Calculated properties

Ag-substituted polar orthorhombic Hf₀.₅Zr₀.₅O₂ with Ag on 6.25% of cation sites and 4.69% of the O sites vacant to compensate it, stress-free, one quasi-random Hf15Zr15Ag2O61 cell, single domain, axis 1 the long one and 3 along the polarization as counted from fluorite by r2SCAN+rVV10 → C33 at fixed internal atomic coordinates 430 GPa